[HSE06] barium magnesium molybdenum oxide (BaMgMo2O8) in P-3m1: calculated band gap = 5.87 eV
[r²SCAN] cesium zinc lead antimonide (Cs2Zn3PbSb4) in C222: calculated band gap = 0.00 eV
[r²SCAN] barium rhodium arsenide (BaRh3As2) in P6/mmm: calculated band gap = 0.00 eV
[PBE] neodymium zinc germanide (Nd2Zn6Ge3) in P-62m (remark: 4f levels left out): calculated band gap = 0.00 eV
[an optimally tuned hybrid with spin-orbit coupling] sodium zirconium fluoride (Na2ZrF6) in P-31m: calculated band gap = 13.00 eV
[HSE06+D3] FrAlHBr3 in P2_1/c: calculated band gap = 6.31 eV
[HSE06] t-BaSnF4: calculated band gap = 4.40 eV
[HSE06] RbInMo2O8 in P-3m1: calculated band gap = 5.85 eV
[r²SCAN] calcium zinc silicide (Ca3Zn2Si4) in P-62m: calculated band gap = 0.00 eV
[HSE06] copper zinc tin sulfide (Cu2ZnSnS4) in I-42m: calculated band gap = 1.16 eV
[HSE06] Tl2C15F2 in P1: calculated band gap = 0.00 eV
[HSE06] Na2Cd(CO3)2 in R-3: calculated band gap = 5.03 eV